[HSE06 ΔSCF on r²SCAN+rVV10 geometries] bare, unpassivated amorphous InGaZnO4, surface Zn atom (bonded to 3 O, and to O of the adsorbate; 1.6 Å below the adsorbate-free surface's top heavy atom) beside intact adsorbed Si(OEt)4, at a coverage of 0.86/nm² (remark: its lab check passed, but had no case like this; one small patch, and a learned potential made the glass; at best metastable, as a reacted form is lower): core-level Zn 2p3/2 binding-energy shift (relative to the substrate's own line) = 0.18 eV
[PBEsol ΔSCF on r²SCAN+rVV10 geometries] ZnO(10-10) (wurtzite, clean surface), surface Zn atom (bonded to 2 O, and to N of the adsorbate; 0.2 Å above the adsorbate-free surface's top heavy atom) beside the adsorbed product of the step Hf(NMe2)4 → Hf(NMe2)3* + NMe2*, at a coverage of 0.75/nm² (remark: its lab check passed, but had no case like this; the product may have lower forms): core-level Zn 2p3/2 binding-energy shift (relative to the substrate's own line) = 0.35 eV
[PBEsol ΔSCF on r²SCAN+rVV10 geometries] bare C54-TiSi2(001), Zn atom (bonded to 2 C, and to 2 Si and 2 Ti of the surface) of intact adsorbed ZnEt2, coverage 0.64 per nm² (remark: not checked against measurements; the thin slab distorts; the surface is metastable, as it has a lower form): core-level Zn 2p3/2 binding-energy shift (relative to Zn bonded to 2 C in gaseous ZnEt2, after adding the adsorbate-free surface's work function) = -3.01 eV
[r²SCAN ΔSCF on r²SCAN+rVV10 geometries] bare Ge(100), with buckled dimers (p(2×2)), Zn atom (in C2H5Zn; bonded to C, and to Ge of the surface) of reacted ZnEt2 (split into C2H5Zn (on Ge) and C2H5 (on Ge)), coverage 0.78 per nm² (remark: not checked against measurements; other products may be lower): core-level Zn 2p3/2 binding-energy shift (relative to Zn bonded to 2 C in gaseous ZnEt2) = -1.51 eV, initial-state part of the Zn 2p3/2 shift (relative to Zn bonded to 2 C in gaseous ZnEt2) = 0.73 eV, final-state (screening) part of the Zn 2p3/2 shift (relative to Zn bonded to 2 C in gaseous ZnEt2) = -2.24 eV
[r²SCAN ΔSCF on r²SCAN+rVV10 geometries] clean GaAs(110), Zn atom (in C2H5Zn; bonded to C, and to As of the surface) of reacted ZnEt2 (split into C2H5Zn (on As) and C2H5 (on Ga)), at a coverage of 0.74/nm² (remark: not checked against measurements; other products may be lower): core-level Zn 2p3/2 binding-energy shift (relative to Zn bonded to 2 C in gaseous ZnEt2) = -1.03 eV, initial-state part of the Zn 2p3/2 shift (relative to Zn bonded to 2 C in gaseous ZnEt2) = 1.10 eV, final-state (screening) part of the Zn 2p3/2 shift (relative to Zn bonded to 2 C in gaseous ZnEt2) = -2.13 eV
[PBEsol ΔSCF on r²SCAN+rVV10 geometries] hydroxylated anatase TiO2(001), with 4.7 terminal OH per nm², Zn atom (in C2H5Zn; bonded to C, and to 2 O of the surface) of the adsorbed product of the step O-H* + ZnEt2 → O-ZnEt* + C2H6, coverage 0.78 per nm² (remark: not checked against measurements; the real surface's full reconstruction is left out; the product may have lower forms): core-level Zn 2p3/2 binding-energy shift (relative to Zn bonded to 2 C in gaseous ZnEt2) = -1.05 eV
[RPBE ΔSCF on r²SCAN+rVV10 geometries] bare Mo(110), Zn atom (in C2H5Zn; bonded to C, and to 3 Mo of the surface) of the adsorbed product of the step ZnEt2 → ZnEt* + Et*, coverage 0.89 per nm² (remark: not checked against measurements; the product may have lower forms): core-level Zn 2p3/2 binding-energy shift (relative to Zn bonded to 2 C in gaseous ZnEt2, after adding the adsorbate-free surface's work function) = -2.84 eV
[r²SCAN ΔSCF on r²SCAN+rVV10 geometries] bare zinc-blende ZnS(110), surface Zn atom (bonded to 4 S; 2.0 Å below the surface's top heavy atom; one of 6 alike) (remark: its lab check passed, but had no case like this): core-level Zn 2p3/2 binding-energy shift (relative to the substrate's own line) = -0.04 eV, initial-state part of the Zn 2p3/2 shift (relative to the substrate's own line) = -0.11 eV, final-state (screening) part of the Zn 2p3/2 shift (relative to the substrate's own line) = 0.07 eV
[r²SCAN ΔSCF on r²SCAN+rVV10 geometries] amorphous Al2O3 bearing 7.2 OH groups per square nanometer, Zn atom (in C2H5Zn; bonded to C, and to 3 O of the surface) of reacted ZnEt2 (split into C2H5Zn (on O) and C2H5 (on Al)), at a coverage of 0.45/nm² (remark: not checked against measurements; one small patch, and a learned potential made the glass; the surface is metastable, as it has a lower form; other products may be lower): core-level Zn 2p3/2 binding-energy shift (relative to Zn bonded to 2 C in gaseous ZnEt2) = -1.62 eV, initial-state part of the Zn 2p3/2 shift (relative to Zn bonded to 2 C in gaseous ZnEt2) = -1.11 eV, final-state (screening) part of the Zn 2p3/2 shift (relative to Zn bonded to 2 C in gaseous ZnEt2) = -0.51 eV
[RPBE ΔSCF on r²SCAN+rVV10 geometries] clean NiAl(110), Zn atom (in CH3Zn; bonded to C, and to 2 Ni and Al of the surface) of reacted ZnMe2 (split into CH3Zn (on Al and Ni) and CH3 (on Al and Ni)), at a coverage of 1.08/nm² (remark: not checked against measurements; other products may be lower): core-level Zn 2p3/2 binding-energy shift (relative to Zn bonded to 2 C in gaseous ZnMe2, after adding the adsorbate-free surface's work function) = -2.63 eV
[r²SCAN ΔSCF on r²SCAN+rVV10 geometries] bare (0001)-oriented ruthenium surface, Zn atom (in CH3Zn; bonded to C, and to 3 Ru of the surface) of reacted ZnMe2 (split into CH3Zn (on Ru) and CH3 (on Ru)), at a coverage of 0.99/nm² (remark: not checked against measurements; other products may be lower): core-level Zn 2p3/2 binding-energy shift (relative to Zn bonded to 2 C in gaseous ZnMe2, after adding the adsorbate-free surface's work function) = -2.79 eV, initial-state part of the Zn 2p3/2 shift (relative to Zn bonded to 2 C in gaseous ZnMe2, after adding the adsorbate-free surface's work function) = 0.49 eV, final-state (screening) part of the Zn 2p3/2 shift (relative to Zn bonded to 2 C in gaseous ZnMe2, after adding the adsorbate-free surface's work function) = -3.28 eV
[HSE06 ΔSCF on r²SCAN+rVV10 geometries] bare (100)-oriented silicon surface with asymmetric dimers in a primitive (2×2) pattern, Zn atom (in CH3Zn; bonded to C, and to Si of the surface) of reacted ZnMe2 (split into CH3Zn (on Si) and CH3 (on Si)), at a coverage of 0.85/nm² (remark: not checked against measurements; other products may be lower): core-level Zn 2p3/2 binding-energy shift (relative to Zn bonded to 2 C in gaseous ZnMe2) = -1.31 eV
[PBEsol ΔSCF on r²SCAN+rVV10 geometries] bare (111)-oriented copper surface, Zn atom (in CH3Zn; bonded to C, and to 3 Cu of the surface) of reacted ZnMe2 (split into CH3Zn (on Cu) and CH3 (on Cu)), at a coverage of 1.14/nm² (remark: not checked against measurements; other products may be lower): core-level Zn 2p3/2 binding-energy shift (relative to Zn bonded to 2 C in gaseous ZnMe2, after adding the adsorbate-free surface's work function) = -2.47 eV